Calculated properties

RPBE ΔSCF on r²SCAN+rVV10 geometries gives a surface Rh atom (bonded to 9 Rh, and to Cl of the adsorbate; 0.1 Å above the adsorbate-free surface's top heavy atom) beside intact adsorbed ZrCl4 on pristine rhodium (111) substrate (surface coverage 1.01 nm⁻²) (remark: its lab check passed, but had no case like this) an EB(Rh 3d5/2) (EF = 0, calibrated to one experimental line) of 306.92 eV and a Rh 3d5/2 CLS relative to the substrate component of -0.30 eV.